Computed values

Q: What does rev-vdW-DF2 give for *CoI<sub>2</sub> → *CoI + *I on CoSi<sub>2</sub>(111) (Si-terminated)?
A: The breaking Co-I bond distance at the TS is 4.09 Å, the imaginary frequency of the transition state (magnitude, rigid slab) is 23 cm^-1, the net QTAIM charge on the adsorbate in the transition state is -0.80 e and the zero-point vibrational energy correction to the forward reaction barrier is 0.00 eV.

Task: estimate the r²SCAN on HSE06 geometries result for the O vacancy (V<sub>O</sub>) in c-indium(III) oxide (charge +1, spin 1/2, about C1 symmetry, nucleus: O with 4 In at 2.15 to 2.28 Å, 2.15 Å from the atom with the most spin) (remark: probably depends on the cell's size; the sign means little, as η is near 1).
Answer: quadrupolar coupling constant χ of oxygen-17 -1.49 MHz

Task: estimate the DFT (r2SCAN) result for Sc-substituted wurtzite GaN (41.7% cation-site substitution) (ε = +1% (biaxial), (0001) film, Ga<sub>28</sub>Sc<sub>20</sub>N<sub>48</sub> SQS supercell, collective wurtzite-to-wurtzite inversion via the layered-hexagonal geometry).
Answer: switched charge density along c divided by two (P<sub>s</sub>) 106.0 μC/cm²

Q: What does r²SCAN on r²SCAN+rVV10 geometries give for the adsorbed product of the step SiMe3(NMe2) → SiMe3* + NMe2* on bare MgO(100) (coverage 0.71 per nm²) (remark: the product may have lower forms)?
A: The change in the vacuum energy level from the adsorbate-free to the adsorbate-covered surface is 0.41 eV.

Q: What does rev-vdW-DF2//r²SCAN+rVV10 give for the removal of one surface atom as Ru(g) on bare Ru(10-10) following oxygen adsorption, 4.4 × 10¹⁴ cm⁻² O added (0.92 nm^2 surface supercell) (remark: not checked against measurements; an upper bound; r2SCAN+rVV10's magnetism here may be an artefact)?
A: The ΔE<sub>removal</sub> at the most favorable site found, with any ligands drawn from the surface is 8.12 eV.

Task: estimate the LC-ωPBE-D3(BJ)/SMD//B3LYP-D4 with no outer waters and a literature proton hydration energy result for the aqueous half-reaction [WO2(OH)(H2O)3]⁺ + e⁻ ⇌ [WO(OH)3(H2O)2] (remark: the same calculation in ωB97M-V/SMD missed its lab check; the method's mean absolute error on like measurements is 0.44 V).
Answer: standard redox potential (vs. SHE) -0.15 V

Task: estimate the r²SCAN+rVV10 + harmonic transition-state theory on rescaled rev-vdW-DF2 geometries and vibrations result for diffusion of subsurface O toward the Rh(100) surface (least strongly bound atom of the O adlayer (10.4 nm⁻², 6 per cell), from its lowest-energy site within 2.15 Å below the surface to its lowest-energy adsorption site, other adatoms remaining on the surface) (remark: not checked against measurements; the layer reconstructs the surface, and other reconstructions may be lower).
Answer: log10 of the rate coefficient in 1/s at 200 °C 9.0, log10 of the rate coefficient in 1/s at 300 °C 9.7 and log10 of the rate coefficient in 1/s at 400 °C 10.2

Task: estimate the PBE0-D3(BJ)//ωB97X-D3(BJ) result for the gas-phase ion-pair formation e⁻ + B2Br4 → BBr2BBr⁺ + Br⁻ + e⁻ (parent molecule: diboron tetrabromide) (remark: not checked against measurements).
Answer: 0 K thermochemical limit for the reaction 8.14 eV